{"formula": "reduced-density amorphous InGaZnO4 (ρ = 5.53 g cm⁻³)", "case": "O atom (bonded to 2 Ga and 1 Zn; 1.77 Å from the defect) at interstitial H (charge -1; as a hydroxyl; nearest metals Ga at 2.4 Å, In at 2.6 Å, In at 2.8 Å, Ga at 2.8 Å and In at 2.8 Å)", "xc": "LAK on r²SCAN geometries", "remark": "such values missed their lab check; a learned potential made the glass; the structure isn't a minimum in HSE06; metals trap two of the electrons, and in HSE06 such forms are almost never as stable as charge +1; includes a lasting rearrangement of the glass", "quadrupole coupling C_Q of ¹⁷O [MHz]": 4.47}